- hexagonal Ir3PrB2 [P6/mmm]: DFT (r2SCAN) λ at the reflectance dip 420 nm, minimum reflectance of the dip 43 %
- Sr3Ag4Au2 [C2/m]: DFT (r2SCAN) λ at the reflectance dip 750 nm, minimum reflectance of the dip 49 %
- hexagonal Ga3PtMg3Si2 [P-62m]: DFT (r2SCAN) λ at the reflectance dip 500 nm, minimum reflectance of the dip 55 %
- cubic IrRhCo4 [F-43m]: DFT (r2SCAN) λ at the reflectance dip 440 nm, minimum reflectance of the dip 49 %
- rhombohedral TcSr3N3 [R-3]: DFT (r2SCAN) λ at the reflectance dip 570 nm, minimum reflectance of the dip 19 %
- cubic PdMoZrHf [F-43m]: DFT (r2SCAN) λ at the reflectance dip 410 nm, minimum reflectance of the dip 44 %
- orthorhombic In6HfMg5 [Immm]: DFT (r2SCAN) λ at the reflectance dip 570 nm, minimum reflectance of the dip 68 %
- LuRh [Pm-3m]: DFT (r2SCAN) λ at the reflectance dip 440 nm, minimum reflectance of the dip 22 %
- Sr2PtSi3 [Fmmm]: DFT (r2SCAN) λ at the reflectance dip 470 nm, minimum reflectance of the dip 35 %
- tetragonal Ga2AuCuSe4 [I-42m]: DFT (r2SCAN) λ at the reflectance dip 520 nm, minimum reflectance of the dip 26 %
- tetragonal Al5IrY [P4/mmm]: DFT (r2SCAN) λ at the reflectance dip 420 nm, minimum reflectance of the dip 44 %
- orthorhombic Bi3Pt2Ba3 [Cmcm]: r2SCAN+rVV10 λ at the reflectance dip 690 nm, minimum reflectance of the dip 34 %
- orthorhombic AuTlBr3 [Cmc21]: r2SCAN+rVV10 λ at the reflectance dip 430 nm, minimum reflectance of the dip 13 %
- Sr2LaRh4Sn3 [P-4m2]: DFT (r2SCAN) λ at the reflectance dip 650 nm, minimum reflectance of the dip 44 %
- AgTa2Te4 [Pm]: r2SCAN+rVV10 λ at the reflectance dip 520 nm, minimum reflectance of the dip 34 %
- orthorhombic Rh5NiTa6 [Immm]: DFT (r2SCAN) λ at the reflectance dip 690 nm, minimum reflectance of the dip 55 %
- cubic In2Y6C [Fm-3m]: DFT (r2SCAN) λ at the reflectance dip 540 nm, minimum reflectance of the dip 42 %
- hexagonal AuPd2Mg3Y3 [P-62m]: DFT (r2SCAN) λ at the reflectance dip 410 nm, minimum reflectance of the dip 46 %
- tetragonal In2NbZr [P4/mmm]: DFT (r2SCAN) λ at the reflectance dip 520 nm, minimum reflectance of the dip 42 %
- B32 sodium thallide: DFT (r2SCAN) λ at the reflectance dip 470 nm, minimum reflectance of the dip 61 %
- tetragonal Au2Sr [I41/amd]: DFT (r2SCAN) λ at the reflectance dip 650 nm, minimum reflectance of the dip 40 %
- CoTe2 [P-3m1]: r2SCAN+rVV10 λ at the reflectance dip 720 nm, minimum reflectance of the dip 49 %
- cubic Pt4LaCa [F-43m]: DFT (r2SCAN) λ at the reflectance dip 490 nm, minimum reflectance of the dip 43 %
- tetragonal AuRhCa4 [P4/mmm]: DFT (r2SCAN) λ at the reflectance dip 480 nm, minimum reflectance of the dip 49 %